DFT results

aqueous conversion of [Hg(SO4)(H2O)5] (octahedral, singlet, ligand bound by 1 sulfuryl O) to [Hg(SO4)(H2O)4] (trigonal bipyramidal, singlet, ligand bound by 1 sulfuryl O), balanced by liquid water; ligand, in any protonation state: sulfate
functional: ωB97M-V/SMD//B3LYP-D4 with no outer waters
remark: not checked against measurements
standard Gibbs free energy change at 25 °C: 3.0 kJ/mol

aqueous conversion of [In(C2H2O2S)(H2O)4]⁺ (distorted octahedral, singlet, ligand bound by 1 carboxyl O and 1 thiol S) to [In(C2H2O2S)(H2O)5]⁺ (pentagonal bipyramidal, singlet, ligand bound by 1 carboxyl O and 1 thiol S), balanced by liquid water; ligand, in any protonation state: thioglycolate
functional: LC-ωPBE-D3(BJ)/SMD//B3LYP-D4 with no outer waters
remark: not checked against measurements
standard Gibbs free energy change at 25 °C: 27.9 kJ/mol

aqueous conversion of [Hg(NH3)(H2O)5]²⁺ (distorted octahedral, singlet) to [Hg(NH3)(H2O)4]²⁺ (trigonal bipyramidal, singlet), mass-balanced with liquid-phase water
functional: PBE0-D3(BJ)/SMD//B3LYP-D4 with no outer waters
remark: not checked against measurements
standard Gibbs free energy change at 25 °C: -0.1 kJ/mol

aqueous conversion of [HfCl(OH)2(H2O)4]⁺ (pentagonal bipyramidal, singlet) to [HfCl(OH)2(H2O)5]⁺ (dodecahedral, singlet), mass-balanced with liquid-phase water
functional: r²SCAN-D4/SMD//B3LYP-D4 with no outer waters
remark: not checked against measurements
standard Gibbs free energy change at 25 °C: 15.2 kJ/mol